DFT results

Q: What does r2SCAN+rVV10 with HSE06 band edges give for the chalcopyrite MgGeP<sub>2</sub>(110)/cubic AlP(110) interface?
A: The valence band step from the substrate to the film is 0.258 eV and the conduction band step from the substrate to the film is 0.0784 eV.

Task: estimate the r2SCAN+rVV10 with HSE06 band edges result for the hexagonal WSe<sub>2</sub>(0001)/orthorhombic YBO<sub>3</sub>(100) interface.
Answer: valence band step from the substrate to the film 1.82 eV and conduction band step from the substrate to the film -3.88 eV

Task: estimate the r2SCAN+rVV10 with HSE06 band edges result for F-43m BN(110) on I-42d SiO2(001), fit 3.
Answer: valence band step from the substrate to the film 2.33 eV and conduction band step from the substrate to the film 0.298 eV

Task: estimate the r2SCAN+rVV10 with HSE06 band edges result for the trigonal GaPO<sub>4</sub>(10-10)/tetragonal CdAs<sub>2</sub>(110) interface.
Answer: valence band step from the substrate to the film -4.63 eV and conduction band step from the substrate to the film 1.17 eV

Q: What does r2SCAN+rVV10 with HSE06 band edges give for I4/mmm Ca4Sb2O(001) on Fm-3m RbCl(100)?
A: The valence band step from the substrate to the film is 4.88 eV and the conduction band step from the substrate to the film is -0.0520 eV.

Task: estimate the r2SCAN+rVV10 with HSE06 band edges result for P-6m2 GaSe(0001) on Cm ScAl3N4(010) [wurtzite (11-20)].
Answer: valence band step from the substrate to the film 0.610 eV and conduction band step from the substrate to the film -2.65 eV

Task: estimate the r2SCAN+rVV10 with HSE06 band edges result for the trigonal Si<sub>3</sub>N<sub>4</sub>(10-10)/cubic AgCl(110) interface.
Answer: valence band step from the substrate to the film -0.520 eV and conduction band step from the substrate to the film 3.26 eV

Task: estimate the r2SCAN+rVV10 with HSE06 band edges result for the monoclinic BaBiO<sub>3</sub>(001)/orthorhombic Zn<sub>2</sub>SnO<sub>4</sub>(011) [spinel (111)] interface, coincidence cell 4.
Answer: valence band step from the substrate to the film 1.80 eV and conduction band step from the substrate to the film -0.425 eV

Q: What does r2SCAN+rVV10 with HSE06 band edges give for C2/m As2Te3(100) on Fd-3m Ge(100)?
A: The valence band step from the substrate to the film is -0.505 eV and the conduction band step from the substrate to the film is -0.511 eV.

Task: estimate the r2SCAN+rVV10 with HSE06 band edges result for F-43m ZnSe(110) on P63mc GaN(11-20).
Answer: valence band step from the substrate to the film 0.477 eV and conduction band step from the substrate to the film -0.381 eV

Task: estimate the r2SCAN+rVV10 with HSE06 band edges result for the cubic SnF<sub>3</sub>(100)/cubic TbNiSb(110) interface, coincidence cell 3 (remark: 4f levels left out).
Answer: valence band step from the substrate to the film -2.81 eV and conduction band step from the substrate to the film 0.712 eV

Task: estimate the r2SCAN+rVV10 with HSE06 band edges result for Immm LiC(011) on P21 HfZrO4(001) [ferroelectric hafnia (100)].
Answer: valence band step from the substrate to the film 0.926 eV and conduction band step from the substrate to the film -0.151 eV

Q: What does r2SCAN+rVV10 with HSE06 band edges give for the M'-GdTaO<sub>4</sub>(001)/kesterite Cu<sub>2</sub>ZnSnS<sub>4</sub>(100) interface, coincidence cell 2 (remark: 4f levels left out)?
A: The valence band step from the substrate to the film is -2.52 eV and the conduction band step from the substrate to the film is 1.76 eV.

Task: estimate the r2SCAN+rVV10 with HSE06 band edges result for F-43m CdTe(110) on Fm-3m ThO2(110).
Answer: valence band step from the substrate to the film 1.51 eV and conduction band step from the substrate to the film -3.23 eV

Task: estimate the r2SCAN+rVV10 with HSE06 band edges result for the tetragonal SrCu<sub>2</sub>O<sub>2</sub>(100)/hexagonal ZnO(10-10) interface.
Answer: valence band step from the substrate to the film 1.58 eV and conduction band step from the substrate to the film 2.15 eV

Q: What does r2SCAN+rVV10 with HSE06 band edges give for the wurtz-stannite Cu<sub>2</sub>ZnSiS<sub>4</sub>(010)/InSe(0001) [P6<sub>3</sub>/mmc] interface?
A: The valence band step from the substrate to the film is -0.0931 eV and the conduction band step from the substrate to the film is 1.49 eV.

Task: estimate the r2SCAN+rVV10 with HSE06 band edges result for the hexagonal BN(0001)/tetragonal CuGaS<sub>2</sub>(101) interface.
Answer: valence band step from the substrate to the film -0.686 eV and conduction band step from the substrate to the film 2.65 eV

Q: What does r2SCAN+rVV10 with HSE06 band edges give for Fm-3m ScN(100) on Immm Na2PtO2(010)?
A: The valence band step from the substrate to the film is 0.867 eV and the conduction band step from the substrate to the film is -1.40 eV.

Task: estimate the r2SCAN+rVV10 with HSE06 band edges result for Pnnm FeP2(010) on I-42d CuGaSe2(103).
Answer: valence band step from the substrate to the film -0.535 eV and conduction band step from the substrate to the film -0.284 eV

Task: estimate the r2SCAN+rVV10 with HSE06 band edges result for the SiO<sub>2</sub>(100) [I-42d]/rhombohedral IrF<sub>3</sub>(10-14) interface, coincidence cell 3.
Answer: valence band step from the substrate to the film -3.65 eV and conduction band step from the substrate to the film 0.944 eV

Q: What does r2SCAN+rVV10 with HSE06 band edges give for the fergusonite NdNbO<sub>4</sub>(22-1)/orthorhombic La<sub>3</sub>TaO<sub>7</sub>(110) interface (remark: 4f levels left out)?
A: The valence band step from the substrate to the film is -1.08 eV and the conduction band step from the substrate to the film is -0.825 eV.

Q: What does r2SCAN+rVV10 with HSE06 band edges give for P4mm BaTiO3(100) on P4/nmm ThOSe(001)?
A: The valence band step from the substrate to the film is -0.235 eV and the conduction band step from the substrate to the film is 1.74 eV.

Q: What does r2SCAN+rVV10 with HSE06 band edges give for the orthorhombic RuAs<sub>2</sub>(010)/rhombohedral Al<sub>2</sub>O<sub>3</sub>(11-23) interface, coincidence cell 2?
A: The valence band step from the substrate to the film is 2.29 eV and the conduction band step from the substrate to the film is -4.91 eV.

Q: What does r2SCAN+rVV10 with HSE06 band edges give for the tetragonal CuAlS<sub>2</sub>(101)/tetragonal SnO<sub>2</sub>(100) interface?
A: The valence band step from the substrate to the film is 2.20 eV and the conduction band step from the substrate to the film is 2.48 eV.

Task: estimate the r2SCAN+rVV10 with HSE06 band edges result for the cubic Li<sub>2</sub>Te(111)/cubic InP(111)A interface, coincidence cell 3.
Answer: valence band step from the substrate to the film -0.881 eV and conduction band step from the substrate to the film 0.657 eV

Task: estimate the r2SCAN+rVV10 with HSE06 band edges result for the defect chalcopyrite ZnAl<sub>2</sub>Te<sub>4</sub>(100)/cubic Si(100) interface, coincidence cell 2.
Answer: valence band step from the substrate to the film -0.502 eV and conduction band step from the substrate to the film 0.578 eV

Task: estimate the r2SCAN+rVV10 with HSE06 band edges result for Fddd Sc2S3(001) on P-3m1 CaMg2N2(0001).
Answer: valence band step from the substrate to the film -0.310 eV and conduction band step from the substrate to the film -1.68 eV

Task: estimate the r2SCAN+rVV10 with HSE06 band edges result for the α-Li<sub>3</sub>N(10-10)/cubic Li<sub>2</sub>S(111) interface.
Answer: valence band step from the substrate to the film 1.76 eV and conduction band step from the substrate to the film -0.556 eV

Task: estimate the r2SCAN+rVV10 with HSE06 band edges result for the antifluorite Li<sub>2</sub>O(111)/rhombohedral SrCN<sub>2</sub>(11-20) interface.
Answer: valence band step from the substrate to the film -0.149 eV and conduction band step from the substrate to the film 2.11 eV

Q: What does r2SCAN+rVV10 with HSE06 band edges give for the hexagonal LiO(0001)/rhombohedral CuInO<sub>2</sub>(11-20) interface?
A: The valence band step from the substrate to the film is -0.773 eV and the conduction band step from the substrate to the film is 1.90 eV.

Q: What does r2SCAN+rVV10 with HSE06 band edges give for the hexagonal K<sub>3</sub>P(10-10)/cubic GaAs(110) interface?
A: The valence band step from the substrate to the film is 0.177 eV and the conduction band step from the substrate to the film is -0.256 eV.

Q: What does r2SCAN+rVV10 with HSE06 band edges give for Cmc21 Sr2Nb2O7(010) on I-42d CuInSe2(110)?
A: The valence band step from the substrate to the film is -3.47 eV and the conduction band step from the substrate to the film is -0.160 eV.